Simulation summary

Ca6O5F (C2/m), Cl substituting for O (site 3 of 3), 1 in 15 by r²SCAN → DOS within ~0.4 eV of E_F 0.225 states/eV per atom
(0 0 1) monoclinic PtRuTa2 surface (C2/m), 9.7 Å slab by BEEF-vdW → work function φ 4.51 eV